First-principles data

r²SCAN run on Al1 Pt2 Sc1 Sr1 in I-4m2, #119 finished: interband ε2 (3 eV) = 9.0, interband ε2 (5 eV) = 5.4
r²SCAN run on Th2Tl in I4/mcm finished: interband ε2 (3 eV) = 9.1, interband ε2 (5 eV) = 9.3
r²SCAN run on C14 Laves phase DyMg2 finished: interband ε2 (0.5 eV) = 109, interband ε2 (0.75 eV) = 59, interband ε2 (1 eV) = 34, interband ε2 (1.25 eV) = 19, interband ε2 (1.5 eV) = 11, interband ε2 (2 eV) = 9.9
r²SCAN run on NbIrAuZn in P4mm finished: interband ε2 (3 eV) = 15, interband ε2 (5 eV) = 11
r²SCAN run on Ta3SiS6 in P63/mcm finished: interband ε2 (3 eV) = 13, interband ε2 (5 eV) = 15
r²SCAN run on ScMg3In in R3m finished: interband ε2 (3 eV) = 17, interband ε2 (5 eV) = 3.3
r²SCAN run on Ag2 Ba1 P4 in Fddd, #70 finished: interband ε2 (0.5 eV) = 6.0, interband ε2 (0.75 eV) = 5.3, interband ε2 (1 eV) = 5.7, interband ε2 (1.25 eV) = 5.7, interband ε2 (1.5 eV) = 5.2, interband ε2 (2 eV) = 5.9
r²SCAN run on Au1 Co1 Te2 in R-3m, #166 finished: interband ε2 (3 eV) = 11, interband ε2 (5 eV) = 8.3
r²SCAN run on Ba7 Ge3 N2 in Cmmm, #65 finished: interband ε2 (3 eV) = 12, interband ε2 (5 eV) = 4.3
r²SCAN run on Sc3 Y1 Zn2 in Pmc21, #26 finished: interband ε2 (3 eV) = 10, interband ε2 (5 eV) = 4.4
r²SCAN run on Ba1 Cu1 Mg2 Se4 in Cmcm, #63 finished: interband ε2 (0.5 eV) = 20, interband ε2 (0.75 eV) = 5.1, interband ε2 (1 eV) = 2.9, interband ε2 (1.25 eV) = 1.4, interband ε2 (1.5 eV) = 1.2, interband ε2 (2 eV) = 1.5
r²SCAN run on Ni9 Sc2 W1 in P4/mmm, #123 finished: interband ε2 (3 eV) = 23, interband ε2 (5 eV) = 7.9
r²SCAN run on Mg6AlS8 in Fm-3m finished: interband ε2 (3 eV) = 0.10, interband ε2 (5 eV) = 0.16
r²SCAN run on Bi1 Ca1 In6 in Cmmm, #65 finished: interband ε2 (3 eV) = 7.8, interband ε2 (5 eV) = 2.6
r²SCAN run on Ca1 Ir2 Zr2 in I4/mmm, #139 finished: interband ε2 (0.5 eV) = 43, interband ε2 (0.75 eV) = 18, interband ε2 (1 eV) = 17, interband ε2 (1.25 eV) = 13, interband ε2 (1.5 eV) = 14, interband ε2 (2 eV) = 12
r²SCAN run on Ag2 Ga3 in Fdd2, #43 finished: interband ε2 (3 eV) = 10, interband ε2 (5 eV) = 2.9
r²SCAN run on B2 Rh2 Sc1 in I4/mmm, #139 finished: interband ε2 (3 eV) = 12, interband ε2 (5 eV) = 10
r²SCAN run on Ba2 In1 O6 Pd1 in Fm-3m, #225 finished: interband ε2 (0.5 eV) = 2.1, interband ε2 (0.75 eV) = 1.4, interband ε2 (1 eV) = 2.1, interband ε2 (1.25 eV) = 3.0, interband ε2 (1.5 eV) = 1.2, interband ε2 (2 eV) = 3.9
r²SCAN run on Ge1 Mg1 N1 Sr2 in P4/mmm, #123 finished: interband ε2 (3 eV) = 10, interband ε2 (5 eV) = 5.1
r²SCAN run on Li4 Pt3 Si1 in R32, #155 finished: interband ε2 (0.5 eV) = 49, interband ε2 (0.75 eV) = 37, interband ε2 (1 eV) = 32, interband ε2 (1.25 eV) = 22, interband ε2 (1.5 eV) = 21, interband ε2 (2 eV) = 15
r²SCAN run on Cu3GeS4 in I-42m finished: interband ε2 (0.5 eV) = 16, interband ε2 (0.75 eV) = 4.5, interband ε2 (1 eV) = 2.3, interband ε2 (1.25 eV) = 1.1, interband ε2 (1.5 eV) = 0.77, interband ε2 (2 eV) = 1.3
r²SCAN run on Y3Ni2Ga9 in Immm finished: interband ε2 (0.5 eV) = 42, interband ε2 (0.75 eV) = 35, interband ε2 (1 eV) = 33, interband ε2 (1.25 eV) = 34, interband ε2 (1.5 eV) = 27, interband ε2 (2 eV) = 25
r²SCAN run on In1 Si1 Y1 in Cmcm, #63 finished: interband ε2 (3 eV) = 14, interband ε2 (5 eV) = 7.3
r²SCAN run on As2 Ca1 Ti1 in R-3m, #166 finished: interband ε2 (0.5 eV) = 5.7, interband ε2 (0.75 eV) = 18, interband ε2 (1 eV) = 21, interband ε2 (1.25 eV) = 21, interband ε2 (1.5 eV) = 18, interband ε2 (2 eV) = 8.1